Simulation summary

crystal & space group & method & result \\
\hline
Sr2Hf7O16 & R-3 & DD-r2SCANH with spin-orbit coupling & calculated band gap 7.1 eV \\
Hf3Rh2C2 & P-3m1 & r2SCAN & bulk modulus 198 GPa \\